Simulation summary

| crystal | space group | system | method | remark | surface formation energy [J/m2] | experiment |
|---|---|---|---|---|---|---|
| CsCl-type LiAg(110) surface | No. 221 | film 4.4 angstroms in thickness | DFT (PBEsol) | doubtful: it includes the strain energy of another functional's geometry | 0.72 | - |
| SnCdTe₂(112̄0) surface | No. 166 | film 4.4 angstroms in thickness | DFT (PBEsol) | - | 0.22 | - |
| AuAlAsBr(010) surface | No. 9 | film 22.8 angstroms in thickness | DFT (PBE) | doubtful: it includes the strain energy of another functional's geometry | 0.25 | - |
| W(111) surface | - | film 10.9 angstroms in thickness | r2SCAN+rVV10 | doubtful: it includes the strain energy of another functional's geometry | 4.13 | W (Im-3m): mean surface energy = 2.9 J/m² (crystal-vapour) |
| FeB-type HfSi | Pnma | (100) surface, 6.9 Å film | PET-MAD-S 1.6 (machine-learned potential) | - | 2.76 | - |
| cubic CoSe₂(001) surface | - | film 11.7 angstroms in thickness | PET-OMat-S (machine-learned potential) | - | 0.31 | - |
| zinc-blende InP | F-43m | (110) surface, 12.6 Å film | DFT (PBE) | - | 0.59 | surface energy = 0.86 J/m² (single crystal, (110) face, indentation bend fracture) |
| ordered K₀.₅Na₀.₅H(110) surface | No. 123 | film 15.4 angstroms in thickness | PET-OMat-S (machine-learned potential) | - | 0.08 | - |
| CoNiAs₂(112̄0) surface | No. 164 | film 3.6 angstroms in thickness | DFT (PBEsol) | doubtful: it includes the strain energy of another functional's geometry | 0.96 | - |
| Pd(110) surface | - | film 9.8 angstroms in thickness | DFT (PBEsol) | doubtful: it includes the strain energy of another functional's geometry | 1.99 | Pd (fcc, Fm-3m): mean surface energy = 2.1 J/m² |
| In₃PAsSb(010) surface | No. 8 | film 4.4 angstroms in thickness | PET-MAD-S 1.6 (machine-learned potential) | - | 0.47 | - |
| MnP-type NiGe(001) surface | - | film 5.7 angstroms in thickness | DFT (PBEsol) | - | 1.61 | - |
| ordered Ca₀.₂₅Sr₀.₇₅(111) surface | No. 221 | film 10.2 angstroms in thickness | SevenNet-l3i5 (machine-learned potential) | - | 0.11 | - |
| TiWGe(101̄0) surface | No. 189 | film 18.2 angstroms in thickness | DFT (PBE) | doubtful: it includes the strain energy of another functional's geometry | 2.07 | - |
| ordered W₀.₅Mo₀.₅Si₂(100) surface | No. 12 | film 15.6 angstroms in thickness | DFT (PBEsol) | - | 2.73 | - |
| Ag₃Pd(111) surface | No. 221 | film 9.4 angstroms in thickness | PET-OMat-S (machine-learned potential) | - | 0.85 | - |